First-principles data

[r2SCAN meta-GGA] trigonal intermetallic PtAg₂(01-12) slab (P-3m1, #164): surface formation energy = 1.26 J/m²
[r2SCAN+rVV10] PbFCl-type strontium fluorochloride(001) slab: surface formation energy = 0.34 J/m²